compound	space group	method	single-crystal elastic constant C33 [GPa]	single-crystal elastic constant C44 [GPa]	Poisson's ratio (Voigt–Reuss–Hill average)	longitudinal sound velocity v$_l$ (polycrystalline) [km s⁻¹]	polycrystalline transverse sound velocity [km s⁻¹]	θ$_D$ from elastic constants [K]
AgAl$_4$Cu$_2$Ir	P3m1, #156	PBEsol	243.9	50.44	0.336	5.222	2.596	352.9
N$_5$Nb$_3$TaV	P3m1, #156	PBEsol	829.2	235.7	0.222	8.320	4.973	754.7